Q: What does DFT-r2SCAN give for LaTaN3 (Cm) (at 600 K)?
A: The upper cut-off frequency enclosing 50% of the integrated spectral thermal conductivity κ(ω) is 61 1/cm and the upper cut-off frequency enclosing 90% of the integrated spectral thermal conductivity κ(ω) is 305 1/cm.

Task: estimate the DFT-r2SCAN result for Cu2WO5 (C2/m, #12) (for T = 300 K).
Answer: upper cut-off frequency enclosing 50% of the integrated spectral thermal conductivity κ(ω) 40 1/cm and upper cut-off frequency enclosing 90% of the integrated spectral thermal conductivity κ(ω) 241 1/cm

Q: What does r2SCAN+U give for Cr3(PO4)2 (P21/c, #14) (for T = 600 K)?
A: The upper cut-off frequency enclosing 50% of the integrated spectral thermal conductivity κ(ω) is 72 1/cm and the upper cut-off frequency enclosing 90% of the integrated spectral thermal conductivity κ(ω) is 209 1/cm.

Task: estimate the r2SCAN+rVV10 result for CdSnAsP (Cc, #9) (for T = 300 K).
Answer: upper cut-off frequency enclosing 50% of the integrated spectral thermal conductivity κ(ω) 30 1/cm and upper cut-off frequency enclosing 90% of the integrated spectral thermal conductivity κ(ω) 73 1/cm